Calculated properties

When TiTaNbC3 (P4mm) is calculated with DFT (r2SCAN), the theoretical band gap is 0.00 eV. We ran DFT (r2SCAN) on Cu2In2S3Te (C2) (+3.6% shear strain between [100] and [010]) and found that its theoretical smallest direct gap is 0.311 eV. We ran DFT (PBEsol) on B2NP (Pmn21) (remark: without LO-TO splitting) and found that its highest zone-center phonon is 996 cm⁻¹. When MgCuPdAu (Pmmm) (on the lattice of MgPtPdAu) is calculated with hybrid DFT (HSE06), the theoretical band gap is 0.00 eV. We ran hybrid DFT (HSE06) on Sc2SiGe (Amm2) (remark: without LO-TO splitting) and found that its highest zone-center phonon is 340 cm⁻¹. When NaAg2AlF6 (Fm-3m) is calculated with PET-MAD-S 1.6 (machine-learned potential), the formation energy is -2.65 eV per atom. We ran PET-OMat-S (machine-learned potential) on FeCoNiZnN (Pmmm) and found that its volume is 10.7 Å³ per atom. We ran AM05 on Cd2Zn3Se5 (R3m) (remark: doubtful: it includes the strain energy of another functional's geometry) and found that its formation energy is -0.61 eV per atom.